DFT results

When aqueous [Zn(C2H6O2)(H2O)4]²⁺ (octahedral, singlet, ligand bound by 2 alcohol OH, protonated at coordinated alcohol O ×2; ligand, in any protonation state: ethylene glycol) is calculated with ωB97M-V/SMD//B3LYP-D4 with no outer waters, the Wiberg bond order from Zn to the ligand's alcohol OH is 0.10, the lowest Zn–OH2 Wiberg bond index is 0.11 and the WBI_max(Zn–OH₂) is 0.12.